{"compound": "hexagonal BAs", "space_group": "#194", "method": "LDA", "bulk modulus B_0 [GPa]": 63, "experimental value": "BAs (cubic, F-43m): bulk modulus 148 GPa"}
{"compound": "Nb", "method": "GFN1-xTB (tight binding)", "bulk modulus B_0 [GPa]": 99, "experimental value": "bulk modulus 171 GPa (bcc)"}